Simulation summary

| Formula | Space group | Method | Sommerfeld coefficient γ (r2SCAN, SOC-corrected where applicable) [mJ/(mol K²)] | Tc (anisotropic Eliashberg, r2SCAN, any SOC correction included) [K] | r2SCAN electron-phonon coupling constant λ including any spin-orbit correction | Tc (iso. Eliashberg, r2SCAN, incl. any SOC correction) [K] | λ × mean-squared phonon energy [meV²] | ω_log (r2SCAN, with any SOC correction) [meV] |
|---|---|---|---|---|---|---|---|---|
| Ir1 Mg1 Y1 | Pnma, orthorhombic | Eliashberg theory (on r2SCAN's linear response, with PBEsol's spin-orbit correction) | 4.13 | 0.0 | 0.27 | 0.0 | 72 | 12.3 |